Calculated properties

We ran HISS+SOC on a sheet of ScSbSe2Te (space group Cm) (1 layer) and found that its computed band-gap energy is 1.6 eV.
We ran r2SCAN+D3(BJ) on a 2D sheet of monoclinic Ag$_2$BrCl$_3$ (space group Pm) (1 layer) and found that its average nearest-neighbor distance is 2.480 Å, its thickness t measured between outermost atomic centres is 3.117 Å, its unit cell dimension a is 3.557 Å and its unit-cell edge length b is 7.242 Å.
We ran DFT-r2SCAN on orthorhombic Mo$_2$W$_2$PdPt$_7$ (space group Pmm2) and found that its cell volume per atom is 15 A^3/atom.
We ran DFT (LDA) on orthorhombic MgSn$_7$O$_8$ (space group Amm2) and found that its hole effective mass (harmonic mean over directions) is 2.215 mₑ.
We ran DFT-HSE06 on Hf5ScRu4Ni2 (space group I4/mmm) and found that its ΔH$_f$ is -0.8 eV atom⁻¹.
We ran DFT-HSE06 on hexagonal Sc$_4$InGeC$_2$(11$\bar{2}$0) (space group P$\bar{6}$m2) (4.9 Å film) (remark: doubtful) and found that its density of states within about 0.2 eV of the Fermi energy is 0.215 states/eV per atom.
When Tl substituting for In in Y6In2N (space group Fm-3m) (1 in 8) is calculated with vdW-DF-cx (remark: doubtful), the density of states within about 0.4 eV of the Fermi energy is 0.749 states/eV per atom.
When Cl incorporated on the I sublattice (Cl$_\text{I}$) in a sheet of Au$_2$BrI (1 in 9) is calculated with MS2 (remark: doubtful), the electron affinity χ is 2.9 eV.